Simulation summary

Crystal & Case & Method & Remark & ¹⁷O quadrupole coupling constant (C_Q) [MHz] & Quadrupolar asymmetry parameter η$_Q$ \\
\hline
a-InGaZnO$_4$ (cooling rate 3 K/ps) & O atom (bonded to 2 In, 1 Ga and 1 Zn; 3.42 Å from the defect) at an O vacancy (charge 0; the missing O was bonded to 1 Ga and 2 Zn; nearest metals Ga at 1.4 Å, Zn at 1.8 Å, Zn at 1.9 Å, Ga at 2.9 Å and Ga at 3.0 Å) & r²SCAN & such values missed their lab check; a learned potential made the glass & 1.60 & 0.54 \\